First-principles data

At the hybrid DFT (HSE06) level, α-Hg3S2Cl2 (I213) shows a calculated band gap of 3.16 eV. Experimentally, it has a band gap of 2.56 eV (indirect). According to DFT (r2SCAN), BeHfN<sub>2</sub> (P3m1, no. 156) has a density of 8.61 g/cm³, an energy above competing phases of 154 meV/atom and a cohesive energy of 6.38 eV/atom. At the DFT (r2SCAN) level, ThCo2Be3Al6 (P6/mmm) shows a bulk modulus of 117 GPa. According to DFT (r2SCAN), Ce3Ni3Sb4 (I-43d) has a bulk modulus of 96 GPa. At the GW (G0W0 from r2SCAN) level, CdInAlGeP<sub>4</sub> (I-4, no. 82) (start: r²SCAN) shows a calculated band gap of 1.86 eV. According to DFT (r2SCAN), the (111) ScMg<sub>3</sub> surface (Pm-3m, no. 221) has a work function of 3.75 eV. According to DFT (r2SCAN), the (041) CaNiGa<sub>2</sub> surface (Cmcm, no. 63) (spin-paired calculation) has a surface energy of 1.04 J/m2. At the DFT (r2SCAN) level, HfZr<sub>4</sub>C<sub>4</sub> (I4/m, no. 87) shows a density of 7.54 g/cm³, an energy above competing phases of 37 meV/atom, a cohesive energy of 7.56 eV/atom and a states at Fermi level of 0.24 per eV per atom. According to DFT (r2SCAN), the (110) ZrCuH surface (P4/nmm, no. 129) has a work function of 4.21 eV. At the DFT (r2SCAN) level, CsTa9W4GaBi4 (Pmmm) shows a resistivity times mean free path of 61.4 10⁻¹⁶ Ω m², a resistivity times mean free path, along the best axis of 40.8 10⁻¹⁶ Ω m² and a spin polarisation of the current, negative for the minority spin of 0.00 %. At the r2SCAN+rVV10 level, KSc3O5 (Pnma) shows a shear modulus of 53 GPa and a Young's modulus of 133 GPa. According to hybrid DFT (HSE06), Al<sub>3</sub>AsS<sub>3</sub> (Pmn2<sub>1</sub>, no. 31) (remark: or more) has a hole mass in HSE06, in the heaviest direction of 50 mₑ. According to DFT (r2SCAN), Li3MnAg4Sn4 (P-43m) has a largest atomic moment of 4.27 μB, a magnetisation of 0.18 T, a size of the spin polarisation at Fermi level of 4 % and a lead of parallel spins over the best other order of 14 meV per magnetic atom. At the r2SCAN0 level, Ba24HgHf5O34(O2) (P1) shows a net magnetic moment of 0.00 μB/atom. According to r2SCAN+rVV10, ZnAs2O4 (Pnma) has a density of 4.71 g/cm³, an energy above competing phases of 41 meV/atom and a cohesive energy of 4.11 eV/atom. When ZnAs2O4 (leiteite, P21/c) is measured, the density is 4.62 g/cm³ (single crystal). According to DFT (r2SCAN), the (211) Ta<sub>2</sub>Co<sub>3</sub>Rh<sub>3</sub> surface (Im-3m, no. 229) has a surface energy of 2.73 J/m2.